We ran r²SCAN+rVV10 on SrPtAl₂ in #11 and found that its D(E) averaged from about 0.4 eV below to about 0.4 eV above EF is 0.439 states/eV per atom.